First-principles data

According to DFT (r2SCAN), an In atom (with a share of the trapped electrons; neighbours O at 2.06, 2.11 and 2.13 Å; nearest metal Ga at 2.64 Å; 5.34 Å from the defect) at interstitial H (charge -1; as a hydroxyl; nearest metals In at 2.5 Å, In at 2.7 Å, In at 2.7 Å, In at 2.7 Å and In at 2.8 Å) in amorphous In-Ga-O with In:Ga = 2:1 (remark: not checked against measurements; a learned potential made the glass; metals trap two of the electrons, and in HSE06 such forms are almost never as stable as charge +1; includes a lasting rearrangement of the glass; without the cell's charged background, about 0.2 eV higher per unit of positive charge; with the core hole its sign may differ) has an initial-state In 1s binding-energy shift (relative to its element's mean in the defect-free film) of 0.46 eV and an initial-state In 1s binding-energy shift (relative to the same atom without the defect) of 0.69 eV. According to DFT (r2SCAN), an In atom (bonded to 4 O and 2 H; to 6 O without the defect; 1.91 Å from the defect) at an O vacancy holding two H (charge 0; as two H on metals; the missing O was bonded to 1 In and 2 Ga; nearest metals Ga at 2.0 Å, In at 2.1 Å, Ga at 2.5 Å, In at 3.0 Å and Ga at 3.4 Å) in a-In–Ga–Zn–O with cation ratio In:Ga:Zn = 2:3:1 (remark: not checked against measurements; a learned potential made the glass; with the core hole its sign may differ) has an initial-state In 1s binding-energy shift (relative to its element's mean in the defect-free film) of 0.66 eV and an initial-state In 1s binding-energy shift (relative to the same atom without the defect) of 0.48 eV. At the DFT (r2SCAN) level, an In atom (bonded to 6 O; 3.95 Å from the defect) at an O vacancy with one H 2.6 Å away (charge -1; as H on metal; the missing O was bonded to 4 In; the metals nearest to the vacant site are In at 1.8 Å, In at 2.1 Å, In at 2.3 Å, In at 3.0 Å and In at 3.9 Å) in In2O3 in the amorphous state (remark: not checked against measurements; a learned potential made the glass; it may ionize in a larger cell; metals trap two of the electrons, and in HSE06 such forms are almost never as stable as charge +1; without the cell's charged background, about 0.2 eV higher per unit of positive charge; with the core hole its sign may differ) shows an initial-state In 1s binding-energy shift (relative to its element's mean in the defect-free film) of -0.49 eV and an initial-state In 1s binding-energy shift (relative to the same atom without the defect) of 0.08 eV. At the DFT (r2SCAN) level, an In atom (bonded to 4 O and 1 H; to 5 O without the defect; 2.00 Å from the defect) at an O vacancy holding one H (charge +1; as H on metal; the missing O was bonded to 3 In and 1 Zn; nearest metals In at 2.2 Å, In at 2.3 Å, Zn at 2.7 Å, In at 2.7 Å and Zn at 3.6 Å) in a-In–Ga–Zn–O with cation ratio In:Ga:Zn = 10:1:1 (remark: not checked against measurements; a learned potential made the glass; without the cell's charged background, about 0.2 eV higher per unit of positive charge; with the core hole its sign may differ) shows an initial-state In 1s binding-energy shift (relative to its element's mean in the defect-free film) of 0.37 eV and an initial-state In 1s binding-energy shift (relative to the same atom without the defect) of 0.29 eV. According to DFT (r2SCAN), an In atom (bonded to 6 O; 2.89 Å from the defect) at interstitial H (charge +1; as a hydroxyl; nearest metals Ga at 2.4 Å, Zn at 2.4 Å, Zn at 2.6 Å, In at 2.6 Å and In at 2.7 Å) in a-In–Ga–Zn–O with cation ratio In:Ga:Zn = 3:2:1 (remark: not checked against measurements; a learned potential made the glass; without the cell's charged background, about 0.2 eV higher per unit of positive charge; with the core hole its sign may differ) has an initial-state In 1s binding-energy shift (relative to its element's mean in the defect-free film) of 0.26 eV and an initial-state In 1s binding-energy shift (relative to the same atom without the defect) of 0.04 eV. At the DFT (r2SCAN) level, an In atom (bonded to 5 O; 2.61 Å from the defect) at interstitial H (charge +1; as a hydroxyl; nearest metals Zn at 2.4 Å, In at 2.6 Å, In at 2.8 Å, In at 2.8 Å and In at 3.4 Å) in amorphous In-Zn-O with In:Zn = 2:1 (remark: not checked against measurements; a learned potential made the glass; includes a lasting rearrangement of the glass; without the cell's charged background, about 0.2 eV higher per unit of positive charge; with the core hole its sign may differ) shows an initial-state In 1s binding-energy shift (relative to its element's mean in the defect-free film) of 0.23 eV and an initial-state In 1s binding-energy shift (relative to the same atom without the defect) of 0.22 eV. At the DFT (r2SCAN) level, an In atom (bonded to 5 O; 3.00 Å from the defect) at an O vacancy holding two H (charge +2; as one H on metal and a hydroxyl; the missing O was bonded to 2 In and 1 Ga; nearest metals Ga at 1.8 Å, In at 2.3 Å, In at 2.9 Å, In at 3.7 Å and Ga at 3.7 Å) in amorphous In-Ga oxide (In:Ga = 1:1) (remark: not checked against measurements; a learned potential made the glass; without the cell's charged background, about 0.2 eV higher per unit of positive charge; with the core hole its sign may differ) shows an initial-state In 1s binding-energy shift (relative to its element's mean in the defect-free film) of 0.17 eV and an initial-state In 1s binding-energy shift (relative to the same atom without the defect) of 0.20 eV.